Simulation summary

Y$_3$Pt$_3$Zn (Cmcm)
functional: r2SCAN
energy of formation: -1.17 eV per atom

Cs$_3$LiPa$_2$Se$_6$ (C2/m)
functional: r2SCAN+rVV10
sizes of spin moments (with spin-orbit coupling, Pa): 0.89 μB

orthorhombic Cs₂RbInCl₆ (cesium rubidium indium chloride) (Pmmn, #59)
functional: r2SCAN+rVV10
electrons per atom (filled shells, Cs 5p): 6.0
band centre from the valence band top (filled shells, Cs 5p): -6.05 eV
electrons per atom (filled shells, Rb 4p): 6.0
band centre from the valence band top (filled shells, Rb 4p): -8.37 eV
electrons per atom (filled shells, In 5s): 0.8
band centre from the valence band top (filled shells, In 5s): -5.82 eV

MoSb (P4/nmm)
functional: r2SCAN+rVV10
states at the Fermi level per eV per atom of its element (Mo 4d): 0.72
states at the Fermi level per eV per atom of its element (Sb 5s): 0.030
states at the Fermi level per eV per atom of its element (Sb 5p): 0.17